DFT results

crystal & space group & method & remark & result \\
\hline
triclinic Cu₂Al₂S₂TeSe & P1 & WC & - & hole mass (harmonic mean over directions) 0.380 m_e \\
triclinic Al₇P₄SbAs₂ & P1 & r2SCAN+SOC & - & hole mass (harmonic mean over directions) 0.342 m_e; energy of mixing from Al7P4Sb3 and Al7P4As3 in the R3 structure 5.785 meV/atom \\
cubic Sr₂LuAsO₆ & Fm3̄m & AM05 & - & hole mass (harmonic mean over directions) 1.461 m_e \\
Y4N2Br5Cl & Cm & DFT-PBEsol & - & hole mass (harmonic mean over directions) 2.616 m_e; shear modulus (Hill average) 13.05 GPa; Young's modulus (Hill average) 31.97 GPa; highest zone-centre vibration of the computed cell 589.0 cm⁻¹; energy of mixing from Y2NCl3 and Y2NBr3 in the C2/m structure -1.643 meV/atom; Poisson's ratio (Hill average) 0.224 \\
tetragonal In₂GeS & I4̄2d & DFT-r2SCAN & doubtful & hole mass (harmonic mean over directions) 0.095 m_e \\
SrSc2Te4 & P2/m & GLLB-SC & - & hole mass (harmonic mean over directions) 0.312 m_e \\
monoclinic YBiO₄ & P2/c & mTASK & doubtful & hole mass (harmonic mean over directions) 2.715 m_e \\
cubic K₂YO₆Cl & Fm3̄m & DFT-r2SCAN & doubtful & hole mass (harmonic mean over directions) 1.954 m_e \\
C2Br4S2 & P21/c & HSE06+D3(BJ) & doubtful & hole mass (harmonic mean over directions) 2.156 m_e \\
SrCd2O3 & Immm & DFT-r2SCAN & - & hole mass (harmonic mean over directions) 1.093 m_e \\
rhombohedral Zn₂Ga₃AlO₈ & R3̄m & DFT-r2SCAN & doubtful & hole mass (harmonic mean over directions) 1.808 m_e \\
rhombohedral Li₄CaAs₂ & R3̄m & DFT-PBEsol & - & hole mass (harmonic mean over directions) 0.321 m_e; shear modulus (Hill average) 36.02 GPa; Young's modulus (Hill average) 83.87 GPa; elastic constant C11 103.2 GPa; elastic constant C12 18.90 GPa \\